compound & case & functional & remark & change in ionisation energy from the bare film (from the bulk band edge, mean of both faces) [eV] \\
\hline
unsupported (100) nanosheet comprising 6 cationic layers of orthorhombic Pca21-Hf₀.₅Zr₀.₅O₂ & polar axis along c, alternating Hf and Zr planes, 1 HCl adsorbed per 26 Å² surface cell on each side & one-shot HSE06 on r2SCAN+rVV10 orbitals and geometries & not checked against measurements; sensitive to the arrangement of H & 0.56 \\
freestanding ZrO₂ membrane with (-111) faces and 5 cation layers, derived from the monoclinic P21/c polymorph & 3 H₂O adsorbed on each surface per 44 Å² cell & one-shot HSE06 on r2SCAN+rVV10 orbitals and geometries & not checked against measurements; sensitive to the arrangement of H & -0.95 \\